Calculated properties

| Compound | Space group | Theory | Real part of the relative permittivity at 633 nm | Imaginary part of the relative permittivity at 633 nm |
|---|---|---|---|---|
| LuIr₃B₂ | P6/mmm, #191 | r²SCAN | 9.2 | 17 |
| Sc₅Rh₂Al₄ | Pbam, #55 | r²SCAN | -0.06 | 19 |